First-principles data

1. the coincidence interface of tetragonal MoSi2(110) with two sheets of graphene, matched at 4:13 surface cells, rotated by 13.9°, graphene strained by 2.1% and 1.8%: r2SCAN (remark: not checked against measurements; an idealized interface; its electronic or magnetic state is unsure) cleavage work within the MoSi$_2$ film or substrate, leaving its interfacial layer attached 4.21 J m⁻²